Sc segregated at the Σ9 (221)[11̄0] symmetric tilt grain boundary in fcc Cu, most stable site, solute coverage of 1 atom per 0.77 nm² by DFT-r2SCAN => shortest Sc-Cu distance from the solute 2.45 Å, Bader charge of the Sc solute 1.58 e, Voronoi volume of the Sc solute 14.3 Å³